crystal; symmetry; theory; result
AsAl2BN4; No. 8; PBE0@PBE; theoretical E_gap 2.28 eV
Al4ZnMgO8; No. 216; DFT-PBE; bulk modulus K 185 GPa